Calculated properties

We ran DFT-PBEsol on cubic InAs (F-43m) (one-dimensional strain normal to (110), laterally clamped) (remark: not checked against measurements) and found that its ideal strength under uniaxial strain (first maximum of the true stress) is 11.1 GPa and its engineering strain at the peak of the tensile stress–strain curve is 24 %. We ran r2SCAN+rVV10 on the reaction O-AlMe(OiPr)* + N2H4 → O-Al(OiPr)(NHNH2)* + CH4 (co-reactant's ligand exchange; following O-H* + AlMe2(OiPr) → O-AlMe(OiPr)* + CH4; the grafted Al is bonded to one O and one OH of the surface) on hydroxylated α-cristobalite SiO2(101) (single silanols, 4.9 OH/nm²) (calculated in a cell of 1.63 square nanometers) and found that its TS bond length of the new H-C bond is 1.43 Å, its TS bond length of the new Al-N bond is 1.89 Å, its TS bond length of the scissile N-H bond is 1.37 Å, its TS bond length of the scissile Al-C bond is 2.12 Å and its TS imaginary frequency (lower bound) is 1316 1/cm. When an O atom (bonded to 1 In and 3 Zn at 1.98 to 2.33 Å) in indium zinc oxide (amorphous, 1 In per 2 Zn) (pristine structure from quench run 5) is calculated with LAK on r2SCAN geometries (remark: such values missed their lab check; a learned potential made the glass), the ¹⁷O quadrupole coupling C_Q (eQV_zz/h) is 3.38 MHz. When interstitial H near the interface of GeO2 on Ge(001) (0.3 Å into the amorphous GeO2 from interface 2, bonded to 1 O at charge +1, bonded to 1 Ge at charge -1) is calculated with DFT-HSE06 (remark: one site in one model), the total spin moment in charge state +1 is 0.00 Bohr magnetons, the H–O bond length, the shortest bond of the H atom, in charge state +1 is 0.967 Å and the IAO charge of the H atom, charge state +1 is 0.41 e. We ran r2SCAN+rVV10 on a free-standing (011) film of 7 cation layers cut from non-polar orthorhombic (Pbcn) ZrO2 (indexed on a 5.0 × 5.6 × 5.2 Å cell, bare) (remark: not checked against measurements; the Pbcn crystal isn't quite a minimum; it may have no barrier to the lower form; only metastable) and found that its tensile surface stress along the 5.03 Å in-plane lattice vector (compression negative) is -1.23 N/m, its surface stress component perpendicular to the 5.03 Å axis (positive in tension) is -1.33 N/m and its absolute off-diagonal component of the surface stress tensor, with one axis along the 5.03 Å cell edge is 0.01 N/m. When polar orthorhombic (Pca21) HfO2 with Al on 6.25% of the cation sites and Nb on 6.25% of the cation sites (lattice-matched to the polar phase's (001) plane under +2% biaxial strain, own minimum-energy orientation, cation disorder from a single Hf28Al2Nb2O64 SQS) is calculated with DFT (LDA) (remark: not checked against measurements), the shortest pseudocubic lattice parameter is 4.885 Å, the median of the three pseudocubic lattice parameters is 5.040 Å and the long-axis lattice parameter of the pseudocubic cell is 5.282 Å. When a single Pt adatom at a close-packed step on Pt(100) is calculated with RPBE, the adsorption energy difference between the foot of the step and the terrace (step minus terrace, negative if the step is favored) is -0.058 eV. When the reaction Co(tmeda)Cl2* → Co(tmeda)Cl* + Cl* on Co/Si-terminated CoSi2(110) (tmeda: tetramethylethylenediamine) is calculated with harmonic transition-state theory on optB88-vdW//rev-vdW-DF2 (remark: the same calculation in rev-vdW-DF2 missed its lab check on barriers), the log10(k_f/s⁻¹) at 200 °C is 12.2, the log10(k_f/s⁻¹) at 300 °C is 12.4, the log10(k_f/s⁻¹) at 400 °C is 12.5, the log10 k_b (s⁻¹ per site, unit coverages) at 300 °C is 7.2 and the log10 of the reactive sticking probability at 300 °C is 0.0. We ran ωB97M-V/SMD//B3LYP-D4 on the aqueous oxidation of the Si-Sb bond of SiH2(OH)-SbH2 (a cluster model of antimony-doped silicon) by peracetic acid (3 extra explicit H2O, [etchant] = 1 M, multistep oxidation pathway) (remark: this method missed its lab check) and found that its electronic part (gas phase) of the Gibbs activation barrier at 25 °C is 87.6 kJ mol⁻¹, its implicit solvation contribution to the free energy barrier at 25 °C is -54.9 kJ mol⁻¹, its ΔZPVE term in ΔG‡ (25 °C) is 1.3 kJ mol⁻¹, its ΔH‡_thermal (25 °C, excl. ZPE) is -1.2 kJ mol⁻¹ and its −TΔS‡ at 25 °C is 53.4 kJ mol⁻¹. We ran RPBE on r2SCAN geometries on vacancy-assisted Os migration in hexagonal Ti (P63/mmc) (occupying the Ti lattice site, associated with a missing Ti atom) (remark: the same calculation in r2SCAN missed its lab check on differences between solutes; a lower path may be missing) and found that its intrinsic diffusion activation energy (equilibrium vacancies) is 2.71 eV and its activation energy for diffusion with a frozen-in vacancy concentration is 0.63 eV. When a defect pair of an O-site vacancy and a Lu dopant on a Hf site in m-HfO2 (charge 0, spin 1/2, on the O site with 3 Hf at a mean 2.08 Å, about C1 symmetry, nucleus: Hf with 6 O at 2.03 to 2.22 Å, with the most spin) is calculated with r2SCAN on HSE06 geometries, the local spin population from Voronoi analysis is 0.289 electrons. We ran rev-vdW-DF2 on the reaction Ni(CH2CHCH2)(Cp)* → Ni(Cp)* + CH2CHCH2* on Ni/Si-terminated NiSi(111) precovered with 2.6 Si per nm² (1.16 nm² of surface per periodic cell) (remark: this method missed its lab check on clean surfaces' barriers) and found that its activation energy from the adsorbed reactant is 0.50 eV. When an H atom (neighbours Zn at 1.67 Å (which has 3 O), In at 1.83 Å (4 O); nearest O at 2.32 and 2.72 Å) at an O vacancy with one H 3.4 Å away (charge 0; as H on metal; the missing O was bonded to 3 In and 1 Zn; the metals nearest to the vacant site are Ga at 1.7 Å, In at 1.8 Å, In at 2.3 Å, Zn at 2.9 Å and In at 3.6 Å) in amorphous In-Ga-Zn-O (In:Ga:Zn = 2:1:1) is calculated with DFT-r2SCAN (remark: a learned potential made the glass; this form is never the stable one in HSE06), the atomic s spin population ρ_s in the PAW sphere is 0.003 electrons. We ran DFT-r2SCAN on the Ru-O pair (Ru on Ni's site and O off-centre on a vacant Ni site) in NiAl (Pm-3m) (CsCl type structure, 108-site supercell, 4.15 Å apart, on lattice sites 4.05 Å apart, sharing 1 host neighbour, O beside 4 Al and 1 Ni) and found that its V_rel(pair) − ΣV_rel(isolated defects) is -0.1 Å^3, its largest displacement among the host lattice atoms is 0.28 Å, its net Bader charge of ruthenium is -3.02 e, its d_min(Ru-Al) is 2.50 Å, its off-center displacement of Ru is 0.04 Å and its net Bader charge of oxygen is -1.72 e. We ran rev-vdW-DF2//r2SCAN+rVV10 on the reaction AsH3(g) → AsH2* + H* (dissociative adsorption; AsH2 goes to the Ge atom and H to the Sn atom) at the two atoms of one dimer (bare Ge and bare Sn) on H-terminated Ge(001)-(2×1) except at the reaction site (cell cross-section 2.56 nm² parallel to the surface) (remark: not checked against measurements) and found that its E_ads of the unreacted molecule (negative = bound) is -0.63 eV and its energy of the product relative to the separated reactants is -1.16 eV. When the gas-phase dissociative ionization e⁻ + TeH(OtBu) → Te(OtBu) + H⁺ + 2 e⁻ is calculated with CCSD(T)//ωB97X-D3(BJ) (remark: not checked against measurements), the thermodynamic energy threshold E_thr at 0 K is 16.21 eV. When an ordered monolayer of the carboxylic acid C13H23F3O2 (R-COOH → RCOO* + ½ H2, R = 12,12,12-trifluorododecyl) on pristine (111) facet of Ag (surface density 3.47 molecules per nm², 1 in each cell) is calculated with rev-vdW-DF2 (remark: this kind of calculation missed its lab check; such tilts were far too large), the chain tilt angle from the surface normal is 51 deg. When Mn at an interstitial site in zinc-blende SiGe (F-43m) (an ordered alloy, charge 0, spin 3/2, about C3v symmetry, nucleus: Mn with 4 Si at 2.43 to 2.53 Å and 6 Ge at 2.77 to 2.86 Å, part of the defect and with the most spin) is calculated with PBEsol on HSE06 geometries (remark: transition-metal guests' couplings missed their lab check; the ground state is unsure; the orbital term is left out, and may be large), the isotropic ⁵⁵Mn HFC a_iso is -99.4 MHz and the A_aniso(⁵⁵Mn) (A∥ = A_iso + 2A_aniso) is 11.7 MHz. We ran DFT (LDA) on a perovskite superlattice with SrTiO3 and SrZrO3 layered parallel to the (001) plane (alternating 1 and 3 cation layers, stress-free, SG Pc (No. 7), pseudocubic a ≤ b, single-domain, T = 0 K, clamped lattice) (remark: not checked against measurements; the cell is polar, so this may be a frozen ferroelectric's response; omits the quantum motion that keeps real SrTiO3 non-polar) and found that its smallest eigenvalue of the static dielectric tensor is 33.5, its intermediate principal value of the static permittivity tensor is 33.8 and its maximum static dielectric eigenvalue ε_max is 51.0. We ran DFT-HSE06 on interstitial H near the interface of orthorhombic HfO2(100) on amorphous SiO2 (1.9 Å into the amorphous SiO2 from interface 1, bonded to 1 O at charge +1, bonded to 1 Si at charge -1) (remark: one site in one model; the H stays a proton, with its electrons on the stack's own atoms) and found that its total spin moment in charge state 0 is 1 Bohr magnetons, its H–O bond length, the shortest bond of the H atom, in charge state 0 is 0.970 Å, its IAO charge of the H atom, charge state 0 is 0.41 e and its largest atomic Hirshfeld spin population, on Hf, charge state 0 is 0.46 Bohr magnetons. We ran ωB97M-V//ωB97X-D3(BJ) on a protonolysis intermediate (Mo(NH2)3Cl2 + NH3 → Mo(NH2)4Cl + HCl, gas phase) (doublet, whose only reacting bonds are the old H-N and the new Mo-N, off the path) (remark: not checked against measurements) and found that its relative enthalpy ΔH at 298 K (isolated reactants taken as zero) is 10.1 kJ mol⁻¹. When an N atom (bonded to 1 H at 1.04 Å and 3 Si at 1.79 to 1.90 Å; 5.2 Å from the defect's centre; 1.6 Å into the amorphous Si3N4 from the interface) at an N vacancy (charge +1; 1.2 Å into the amorphous Si3N4 from the interface) in a stack of Si3N4-covered Si(111) is calculated with PBEsol ΔSCF on HSE06 geometries (remark: atoms' shifts narrowly missed their lab check; one small model of the interface; atoms move off their sites), the N 1s BE shift vs. the same atom without the defect is 1.84 eV, the initial-state N 1s binding energy shift relative to the same atom in the defect-free structure is 2.10 eV and the ΔE_B^final(N 1s), screening term only, vs. the same atom without the defect is -0.26 eV. When an extra Mn atom in amorphous HfSiO4 (mean over cells' lowest sites) is calculated with DD-PBE0 on r2SCAN geometries (remark: not checked against measurements; a learned potential made the glass; charge or spin leaves the guest in some cells; this method may prefer other sites), the (4+/3+) transition level above the valence band is 0.59 eV. We ran r2SCAN+rVV10 on r2SCAN geometries on the recoil ejection of F from the surface of HF-modified H-Si(111) (originally one H on each top Si, 2.6 HF/nm² added) (outward normal impulse on an outermost fluorine atom bound to 1 surface silicon atom, 1.15 nm² simulation cell at 0 K) (remark: the same calculation in r2SCAN missed its lab check on differences between elements' cohesive energies) and found that its energy required to fully detach neutral F without re-optimisation of any atomic positions is 6.80 eV. We ran transition-state theory with Eckart tunneling on ωB97M-V//ωB97X-D3(BJ) on the gas-phase ligand exchange MoO2(acac)2 + Al(CH3)2Cl → MoO2(acac)Cl + Al(acac)(CH3)2 (acac: acetylacetonate) (remark: not checked against measurements; overstated, as the saddle lies below the reactants) and found that its log10 of the high-pressure-limit rate constant (cm³ molecule⁻¹ s⁻¹) at 100 °C is -9.6, its log10 of the high-pressure-limit rate constant (cm³ molecule⁻¹ s⁻¹) at 200 °C is -9.7, its log10 of the high-pressure-limit rate constant (cm³ molecule⁻¹ s⁻¹) at 300 °C is -10.5 and its log10 of the high-pressure-limit rate constant (cm³ molecule⁻¹ s⁻¹) at 400 °C is -11.2. When a Si dangling bond backed by three C near the nitrided SiO2/4H-SiC interface on the polar faces (0.7 Å into the 4H-SiC from interface 1, the Si face, (0001), of 4H-SiC against nitrided SiO2, total charge 0, reaction: Si• + HCl → Si-Cl + H) is calculated with DFT-r2SCAN (remark: one path at one site in one model; not checked against measurements), the forward activation energy is 0.15 eV, the reverse barrier is 0.59 eV and the energy of the final state relative to the initial state is -0.44 eV. We ran rev-vdW-DF2 on the band of the symmetric C-H stretch of CH3 bonded to C (one mode per cell) at the reacting site after the step N-H* + Si(nPr)(OMe)3 → N-Si(nPr)(OMe)2* + MeOH on β-Si3N4(0001) surface terminated with 6.0 NH2 and 6.0 NH per nm² (cell covering 1.5 square nanometres) (remark: such values missed their lab check in r2SCAN+rVV10; the product may have lower forms) and found that its harmonic vibrational frequency is 2922 1/cm. When the reaction Si-OH + H2S → Si-SH + H2O of one molecule with one Si-OH bond in a-SiO2 with OH:Si = 1:6 (Si36O75H6 cell) (at one 1.61 Å bond picked as typical, with the attacked Si bonded to 4 O, and the leaving O to 1 H and 1 Si at an angle of 117° to the bond, with the molecule beside it, before it reacts) is calculated with r2SCAN+rVV10 (remark: the glass is a bond-switching model), the net Bader charge of the silicon atom under attack is 3.26 e, the net Bader charge on the departing O is -1.48 e, the Bader charge on the S atom of the molecule is 0.10 e and the transferred-H Bader charge is -0.01 e. When an O atom (bonded to 2 Ga and 2 Zn; 3.24 Å from the defect) at interstitial H (charge +1; as a hydroxyl; nearest metals Zn at 2.3 Å, Ga at 2.4 Å, Zn at 2.8 Å, Ga at 3.0 Å and Ga at 3.1 Å) in gallium zinc oxide (amorphous, 2 Ga per 1 Zn) is calculated with HSE06 on r2SCAN geometries (remark: such values missed their lab check; a learned potential made the glass), the ¹⁷O quadrupole coupling C_Q (eQV_zz/h) is 2.82 MHz. We ran DD-r2SCAN on a Te dopant on an O site in bixbyite In2O3 (net magnetization 1 μB (q = +5), 0 μB (q = +4)) (remark: one charge is never the lowest (negative U); it has rearranged away from the named sites; an unsure charge correction; such barriers missed their lab check, and real ones can be far lower) and found that its Marcus barrier for electron capture in charge state +5 is 0.65 eV. When the reaction AlH(CH3)2* → Al(CH3)2* + H* on Al/Ir-terminated IrAl(110) precovered with 2.9 PF3 per nm² (1.02 nm² cell) is calculated with harmonic transition-state theory on rev-vdW-DF2 (remark: this method missed its lab check on clean surfaces' barriers; a bond is so stretched that an adsorbate may be little more than its pieces; no saddle, as the path falls straight to the products), the log10(k_f/s⁻¹) at 200 °C is 10.8, the log10(k_f/s⁻¹) at 300 °C is 11.1, the log10(k_f/s⁻¹) at 400 °C is 11.3 and the log10 k_b (s⁻¹ per site, unit coverages) at 300 °C is 9.1. We ran DFT-r2SCAN on P diffusion along the coherent interface of Rh(111) with Ru(0001) (surface cell ratio 1:1, misorientation 0°, Ru strain ε1 = -0.6%, ε2 = -0.6%) (remark: this method missed its lab check; an idealized interface) and found that its Arrhenius activation energy for diffusion along [-101], including any point-defect formation term is 1.93 eV, its Arrhenius activation energy for diffusion along [1-21], including any point-defect formation term is 1.93 eV, its minimum activation energy over directions, referenced to bulk diffusion is -0.14 eV and its Q_gb,min − Q_bulk + E_seg is -0.17 eV.